First-principles data

With ωB97M-V/C-PCM//B3LYP-D4 with no outer waters, we obtain for the aqueous equilibrium [Co(H2O)6]³⁺ + C3H4N2 ⇌ [Co(C3H4N2)(H2O)5]³⁺ + H2O (ligand, in any protonation state: imidazole) (remark: the same calculation in ωB97M-V/SMD missed its lab check; a ligand is largely a radical, so the oxidation state is only formal; a species may have a lower form) a common logarithm of the equilibrium binding constant at 25 °C of 22.2.
Calculations on the aqueous equilibrium [Ba(H2O)9]²⁺ + Cl⁻ ⇌ [BaCl(H2O)7]⁺ + 2 H2O with ωB97M-V/C-PCM//B3LYP-D4 with no outer waters (remark: the same calculation in ωB97M-V/SMD missed its lab check) yield a common logarithm of the equilibrium binding constant at 25 °C of 1.0.
Calculations on the aqueous equilibrium [Ru(H2O)6]³⁺ + C2H4O7P2⁴⁻ ⇌ [Ru(C2H5O7P2)(OH)(H2O)3]⁻ + 2 H2O (ligand, in any protonation state: 1-hydroxyethane-1,1-diphosphonate) with ωB97M-V/SMD//B3LYP-D4 with no outer waters (remark: this method missed its lab check; the method's mean absolute error on like measurements is 8.1 log units) yield a common logarithm of the equilibrium binding constant at 25 °C of 53.1 and a standard Gibbs free energy of reaction at 25 °C of -303.2 kJ mol⁻¹.